Calculated properties

- CaHoV2O6 (P21): r2SCAN+U formation energy from the elements -3.15 eV/atom
- As2 Be1 Ge1 (I-42d): Boltzmann equation in r2SCAN relative coherence contribution to the lattice thermal conductivity at 300 K (BTE, r2SCAN) 0.30 %, highest-to-lowest directional ratio of lattice thermal conductivity κl at 300 K obtained by solving the BTE with r2SCAN force constants 1.02, smallest principal value of the lattice thermal conductivity tensor at 300 K from the Boltzmann transport equation with r²SCAN 45.25 W/m-K, r2SCAN Boltzmann-equation mean phonon linewidth relative to frequency at 300 K 0.24 %, isotropic average of the lattice thermal conductivity at 300 K at the r2SCAN level 46.0 W/m-K
- N6 Zr5 (C2/m): r2SCAN, from the optical spectrum plasma frequency of the conduction electrons 4.51 eV
- Cu3 O12 V4 (Im-3): DFT-r2SCAN mean imaginary relative permittivity ε″ due to interband transitions in the 800–2500 nm range 11.7, spectrally averaged (700–1350 nm) volume-normalised absorption of a small nanosphere in water 7.3 μm² per μm³, spectrally averaged (400–700 nm) volume-normalised absorption of a small nanosphere in water 16.3 μm² per μm³